DFT results

## ScRuCuZn (Pmmm)
r²SCAN results
real part of the dielectric constant at a wavelength of 633 nm: -1.4
imaginary dielectric function ε_2(633 nm): 30

## tetragonal Cu₂AgZn₂ (#127)
r²SCAN results
real part of the dielectric constant at a wavelength of 633 nm: -12
imaginary dielectric function ε_2(633 nm): 17

## tetragonal Ca₂Cu₃AuGe₄ (#115)
r²SCAN results
real part of the dielectric constant at a wavelength of 633 nm: -10
imaginary dielectric function ε_2(633 nm): 8.7

## LaPd2Au2Zn (Cmmm)
r²SCAN results
real part of the dielectric constant at a wavelength of 633 nm: -2.8
imaginary dielectric function ε_2(633 nm): 14

## orthorhombic Sr₂NiRhGa₄ (#38)
r²SCAN results
real part of the dielectric constant at a wavelength of 633 nm: -6.2
imaginary dielectric function ε_2(633 nm): 9.7

## rhombohedral LaPd₄In₂Sn (#166)
r²SCAN results
real part of the dielectric constant at a wavelength of 633 nm: -7.1
imaginary dielectric function ε_2(633 nm): 8.3

## hexagonal Y₃Ir₂PdSn₃ (#189)
r²SCAN results
real part of the dielectric constant at a wavelength of 633 nm: 3.0
imaginary dielectric function ε_2(633 nm): 17

## orthorhombic CaBi₂TeO₈ (#65)
r²SCAN results
real part of the dielectric constant at a wavelength of 633 nm: 4.6
imaginary dielectric function ε_2(633 nm): 1.2